Computed values

Q: What does PET-OMat-S (machine-learned potential) give for MoC in P2₁/m, #11?
A: The mean atomic volume is 11.3 Å3/atom.

Task: estimate the r2SCAN result for Si₃Ge₂C in Imm2, #44.
Answer: mean atomic volume 16.9 Å3/atom